Computed values

r²SCAN predicts that the (011) surface of Tm₃Mg₁₁ intermetallic (Immm, no. 71) has a surface energy of 0.84 J/m². r²SCAN gives the (210) surface of LiNi₂Al intermetallic (Fm3̄m, no. 225) a surface energy of 1.88 J/m². r²SCAN predicts that the NaSrI₂Br (001) surface (Pnma, no. 62) has a surface energy of 0.22 J/m². r²SCAN predicts that the (100) surface of Cs₂Hf₃O₆(O₂) (P2₁/m, no. 11) has a surface energy of 0.15 J/m². r²SCAN+rVV10 predicts that the (103) surface of HfGeSe3 (Pnma) has a surface energy of 0.21 J/m². r²SCAN+rVV10 gives the (102) surface of Mg4Cd3ZnTe8 (P-4) a surface energy of 0.43 J/m². r²SCAN predicts that the CdGaAlSiAs₄ (001) surface (P4̄2₁m, no. 113) has a surface energy of 0.81 J/m². r²SCAN gives the (101̄1) surface of ZrNb₈ intermetallic (P3̄1m, no. 162) a surface energy of 2.26 J/m². r²SCAN+rVV10 predicts that the (100) surface of Nb5SiSb2 (I4/mcm) has a surface energy of 1.83 J/m². r²SCAN predicts that the Sn₂PSe (101̄4) surface (R3̄m, no. 166) has a surface energy of 0.33 J/m². r²SCAN+rVV10 gives the K₄Pd₂TeSe₂S (011) surface (Pmm2, no. 25) a surface energy of 0.37 J/m². r²SCAN gives the α-Y₂Si₂O₇ (001) surface a surface energy of 0.93 J/m².